{"compound": "FrPbCO3F", "space_group": "P-6m2", "system": "(11-20) surface, 8.1 Å film", "method": "N12-SX", "ionization potential [eV]": 6.3}
{"compound": "Ga3Al2P5", "space_group": "C2", "system": "(100) surface, 17.2 Å film", "method": "r²SCAN+D3(BJ)", "ionization potential [eV]": 5.1}
{"compound": "Tl2ZnF4(001) surface", "space_group": "I4/mmm, #139", "system": "20.7 Å thick film", "method": "WC", "ionization potential [eV]": 5.9}
{"compound": "Al2Se3", "space_group": "P3m1", "system": "sheet, 2 layers", "method": "sX-LDA", "remark": "doubtful", "ionization potential [eV]": 7.2}
{"compound": "CsLiTeCl6(11-20) surface", "space_group": "P312, #149", "system": "6.6 Å thick film", "method": "LDA", "ionization potential [eV]": 6.4}
{"compound": "Cs2LiIrBr6(11-20) surface", "space_group": "P-3m1, #164", "system": "7.4 Å thick film", "method": "HSE06", "ionization potential [eV]": 6.1}
{"compound": "MnN", "space_group": "I4/m", "system": "(110) surface, 15.8 Å film", "method": "HSE12", "ionization potential [eV]": 6.0}
{"compound": "Ru2GeSi(001) surface", "space_group": "P21, #4", "system": "9.5 Å thick film", "method": "LAK", "ionization potential [eV]": 4.5}